- monoclinic PdIr₂PtGe₂Si₂ (space group Pm, no. 6): SCAN (remark: doubtful: it includes the strain energy of another functional's geometry) alloy formation enthalpy from the Pm parent compounds PtPd₃Ge₂Si₂ and PtIr₃Ge₂Si₂ -33.20 meV atom⁻¹